DFT results

[r²SCAN+rVV10] orthorhombic Sr2SnC3 (Fmmm): density = 4.01 g/cm³, energy above competing phases = -9 meV/atom, cohesive energy = 5.47 eV/atom, states at Fermi level = 0.16 per eV per atom
[r²SCAN+rVV10] rhombohedral Al2ZrS5 (R3m): density = 3.03 g/cm³, energy above competing phases = 26 meV/atom, cohesive energy = 5.04 eV/atom
[r2SCAN meta-GGA] Zr2Mn5Sn3 (P4mm): density = 7.10 g/cm³, energy above competing phases = 14 meV/atom, cohesive energy = 4.00 eV/atom, states at Fermi level = 0.42 per eV per atom
[r²SCAN+rVV10] triclinic BiAuO(SO4) (P-1): density = 7.19 g/cm³, energy above competing phases = 98 meV/atom, cohesive energy = 4.13 eV/atom
[r2SCAN meta-GGA] cubic BaCr2S5 (Fd-3m): density = 3.32 g/cm³, energy above competing phases = 250 meV/atom, cohesive energy = 4.01 eV/atom, states at Fermi level = 0.57 per eV per atom
[r2SCAN meta-GGA] trigonal Zn2N (P-3m1): density = 6.37 g/cm³, energy above competing phases = 53 meV/atom, cohesive energy = 2.55 eV/atom, states at Fermi level = 0.06 per eV per atom
[r2SCAN meta-GGA] Co2Ti3N3 (I4/mmm): density = 6.28 g/cm³, energy above competing phases = 66 meV/atom, cohesive energy = 6.13 eV/atom, states at Fermi level = 0.35 per eV per atom
[r2SCAN meta-GGA] Zn4BeO5 (P21): density = 5.50 g/cm³, energy above competing phases = 20 meV/atom, cohesive energy = 4.27 eV/atom
[r2SCAN meta-GGA] orthorhombic Mn5Ge2SiB (Cmcm): density = 7.02 g/cm³, energy above competing phases = 59 meV/atom, cohesive energy = 4.10 eV/atom, states at Fermi level = 0.28 per eV per atom
[r²SCAN+rVV10] trigonal SrCd2Sb2 (P-3m1): density = 6.11 g/cm³, energy above competing phases = -60 meV/atom, cohesive energy = 2.68 eV/atom
[r²SCAN+rVV10] Sn4As2Se (P-3m1): density = 6.49 g/cm³, energy above competing phases = 28 meV/atom, cohesive energy = 3.41 eV/atom, states at Fermi level = 0.22 per eV per atom
[r²SCAN+U] tetragonal LuCu2O4 (I4_1/a): density = 8.23 g/cm³, energy above competing phases = -34 meV/atom
[r2SCAN meta-GGA] tetragonal BaZnO (I4/mmm): density = 6.27 g/cm³, energy above competing phases = 41 meV/atom, cohesive energy = 3.94 eV/atom, states at Fermi level = 0.09 per eV per atom
[r2SCAN meta-GGA] tetragonal WMn5Al6Si6 (P4mm): density = 5.89 g/cm³, energy above competing phases = 34 meV/atom, cohesive energy = 4.37 eV/atom, states at Fermi level = 0.10 per eV per atom
[r2SCAN meta-GGA] cubic CoIrBe2 (Fm-3m): density = 11.15 g/cm³, energy above competing phases = 40 meV/atom, cohesive energy = 5.28 eV/atom, states at Fermi level = 0.26 per eV per atom
[r2SCAN meta-GGA] hexagonal ScRhCu2 (P6_3mc): density = 7.54 g/cm³, energy above competing phases = 199 meV/atom, cohesive energy = 4.65 eV/atom, states at Fermi level = 0.45 per eV per atom